First-principles data

Mo [No. 229], [-111]-oriented step edge on the (211) face, unreconstructed, one layer high
functional: PBEsol
remark: not checked against measurements; not resolved from the numerical error
step-step repulsion coefficient A (in an energy per length of A/w² for terraces of width w): -252 meV Å

Cu [Fm-3m], step along [1-10] on the (110) surface, unreconstructed, one layer high
functional: PBEsol
remark: not checked against measurements; not converged with the slab's thickness or the k-mesh; not resolved from the numerical error
step-step repulsion coefficient A (in an energy per length of A/w² for terraces of width w): 106 meV Å